Calculated properties

Crystal  Symmetry  Theory  Cell volume per atom [Å³ per atom]
CsP4H7  P1  r2SCAN  18
RbLiMn₂Cl₆  #15  r2SCAN+U+rVV10  28
Cr₅FeIr₆  #71  r2SCAN  13
PuZnPN  #166  r2SCAN  17